Simulation summary

An O atom (neighbours Zn at 2.05 Å (which has 4 O), In at 2.12 Å (5 O), In at 2.18 Å (3 O), In at 2.22 Å (6 O); 2.9 Å from the defect) at an O vacancy holding one H (charge 0; as H on metal; the missing O was bonded to 3 In and 1 Ga; nearest metals Ga at 1.9 Å, In at 2.3 Å, In at 2.5 Å, In at 2.8 Å and In at 2.9 Å) in a-InGaZnO$_{4}$ (low density, 5.53 g/cc) was studied in HSE06 on r2SCAN geometries (remark: a learned potential made the glass; this form is never the stable one in HSE06), where its integrated s spin density within the atom's PAW sphere equals 0.006 electrons and its atomic p spin population (PAW sphere) equals 0.061 electrons.
Within CCSD(T)//PBE0-D3(BJ), the gas-phase reaction BMe2(OH) → BMe(OH) + Me (remark: not checked against measurements) is found to have a reaction enthalpy for bond cleavage at 298 K of 428.1 kJ/mol.
an Cu self-adatom at a close-packed step on Cu(100), Mn impurities filling alternate edge positions was studied in transition-state theory on PBEsol (remark: the same calculation in r2SCAN+rVV10 missed its lab check on barriers; the added element's arrangement is assumed), where its terrace site-to-site jump frequency per path at 25 °C equals 51 s⁻¹, its terrace site-to-site jump frequency per path at 100 °C equals 7800 s⁻¹, its terrace site-to-site jump frequency per path at 250 °C equals 2.4e+06 s⁻¹ and its terrace site-to-site jump frequency per path at 400 °C equals 5.7e+07 s⁻¹.
An O atom (bonded to 2 In, 1 Ga and 1 Zn; to 1 In, 1 Ga and 1 Zn without the defect; 2.54 Å from the defect) at an O vacancy (charge 0; the missing O was bonded to 1 In, 2 Ga and 1 Zn; nearest metals Ga at 1.6 Å, In at 1.6 Å, Zn at 1.9 Å, Ga at 3.2 Å and Ga at 3.2 Å) in In-Ga-Zn oxide (amorphous, 1:2:1 metal atomic ratio) was studied in LAK on r2SCAN geometries (remark: such values missed their lab check; a learned potential made the glass; includes a lasting rearrangement of the glass), where its electric quadrupole coupling constant C_Q of the O-17 nucleus equals 2.58 MHz.